Calculated properties

Calculations on Al3ZnPd4 in P4/mmm with r²SCAN, from the optical spectrum yield a Drude plasma energy ħω_p of 7.58 eV.
With HSE06+D3, we obtain for Cs2Te in Pnma a V/N of 46 A^3/atom.
Calculations on platinum dibismuthide in P31m with r²SCAN+rVV10, for the best-conducting or the mean polarisation yield a lowest plasmon resonance energy (max-conductivity or avg. polarization) of 13.85 eV.
With PBEsol, we obtain for SnRh in P-62m an intrinsic (phonon-limited) resistivity along the easy transport direction at 300 K of 2.30 μΩ cm, a ratio of the largest to the smallest principal resistivity of 18.75 and a square-wire resistivity ρ (w = 8 nm, T = 300 K) of 5.1 μΩ cm.